Task: estimate the DFT-HSE06 result for the aluminum-aluminum pair (Al_{Sn}–Al_{Sn}) in cassiterite (stannic oxide) (charge 0, spin 1, about C1 symmetry, nucleus: Sn with 6 O at 2.02 to 2.26 Å, 4.86 Å from the atom with the most spin) (remark: the isotropic part lacks core polarization).
Answer: principal ¹¹⁹Sn hyperfine coupling constant of smallest magnitude 46.9 MHz, ¹¹⁹Sn HFC tensor principal value (second largest in magnitude) 49.2 MHz and largest-magnitude principal value of the ¹¹⁹Sn hyperfine tensor 55.8 MHz